rhombohedral Ag1 I1 O2 Sr2 [R-3m, #166], at the lattice parameters of Sr2AgO2Br; DFT-r2SCAN; electron effective mass 0.86 electron masses
rhombohedral Ag1 Ca2 Cl6 Li1 [R3, #146], (0001)-plane biaxial strain: +1%; rSCAN; electron effective mass 0.52 electron masses